DFT results

MACE-MPA-0 (machine-learned potential) run on Cs2TcF6 (P-3m1), +2.25% shear strain between [1-100] and [0001] finished: strain energy per atom = 0.200 meV atom⁻¹, τ_shear = 0.139 GPa